First-principles data

an O vacancy near the interface of Al2O3 on As-terminated In0.5Ga0.5As(001) (3.0 Å into the amorphous Al2O3 from interface 2, the lower As-terminated (001) face of In0.5Ga0.5As against Al2O3, at a site bonded to 3 Al) was studied in HSE (remark: one site in one model; shallow levels aren't counted; includes a wider rearrangement of the stack), where its stable charge state for E$_{F}$ from E$_{V}$ to E$_{C}$ in In$_{0.5}$Ga$_{0.5}$As equals 0.00 e.